DFT results

Calculations on a dilute H impurity in MAX-phase Ti2GaC with r2SCAN yield a heat of solution of H on C's site of 0.77 eV, a heat of solution of H on C's site at saturation of 1.53 eV and a change of volume by one atom of H on C's site of -2.1 Å³. With r2SCAN, we obtain for a dilute H impurity in TiMoC2 [R-3m] a heat of solution of H on C's site of -0.79 eV, a heat of solution of H on C's site at saturation of -0.56 eV and a change of volume by one atom of H on C's site of 0.6 Å³. Calculations on a dilute H solute in TaV2C [Cmcm] with r2SCAN yield a heat of solution of H on C's site of 1.42 eV, a heat of solution of H on C's site at saturation of 2.10 eV and a change of volume by one atom of H on C's site of 1.8 Å³. Calculations on a dilute H solute in Nb4AlC2 [Cmcm] with r2SCAN yield a heat of solution of H on C's site of 0.41 eV, a heat of solution of H on C's site at saturation of 0.89 eV and a change of volume by one atom of H on C's site of -0.9 Å³.